Simulation summary

- Ge(111):H (1 H per top Ge), etch step (*Ge)GeH3 + HF(g) → *GeH + GeH3F(g) (HF breaking the last Ge-Ge back bond), in-plane cell area of 1.25 nm²: r2SCAN+rVV10 change in surface-normal dipole per cell at the TS vs. the pre-reaction surface (outward positive) 0.17 e Å, transition-state Hirshfeld charge of the reacting fluorine atom -0.14 e, transition-state Hirshfeld charge of the reacting hydrogen atom 0.06 e, shift in the out-of-plane dipole per cell relative to the pre-step surface (positive toward vacuum, after reaction and loss of any volatile product) -0.01 e Å